Computed values

harmonic transition-state theory on rev-vdW-DF2 run on the reaction CH2CHCH2* → CH2CHCH* + H* on Ir(111) (remark: this method missed its lab check on barriers) finished: decadic logarithm of the forward rate coefficient in s⁻¹ at 200 °C = 8.6, decadic logarithm of the forward rate coefficient in s⁻¹ at 300 °C = 9.2, decadic logarithm of the forward rate coefficient in s⁻¹ at 400 °C = 9.7, 300 °C reverse rate constant per site at unit coverages, log10(k/s⁻¹) = 7.7
ωB97M-V/SMD//B3LYP-D4 with no outer waters run on aqueous conversion of [Mn(OH)4(H2O)2]⁻ (octahedral, quintet) to [Mn(OH)4(H2O)]⁻ (square pyramidal, quintet), balanced by liquid water (remark: not checked against measurements; a structure keeps a stray imaginary mode) finished: ΔG° at 25 °C = -9.2 kJ/mol
ωB97X-D3(BJ) run on gaseous N2O⁺, doublet, cation of: nitrous oxide finished: separation between the nitrogen atoms = 1.129 angstrom, nitrogen–oxygen bond length = 1.188 angstrom, N-N-O angle = 180 degrees
r2SCAN+rVV10 run on otherwise H-terminated 4H-SiC(000-1) with bilayer steps, reaction SiH2(g) → SiH2* (addition to dangling bonds; the Si atom bridges the two sites) at two neighbouring atoms of a step's edge (bare Si and bare Si), 2.62 nm² cell (remark: not checked against measurements; a structure isn't fully relaxed; its electronic state is in doubt; one of the step's bonds has already formed) finished: E_ads of the unreacted molecule (negative = bound) = -2.77 eV